Calculated properties

Crystal  Symmetry  System  Functional  Remark  Highest optical phonon frequency at Γ [cm^-1]
NiRh₅  P-6m2, hexagonal  -  PET-OMat-S (machine-learned potential)  without LO-TO splitting  252
NaLiTeO4  I-4  +2.4% uniaxial strain along [110], other dimensions held  DFT (PBEsol)  without LO-TO splitting  766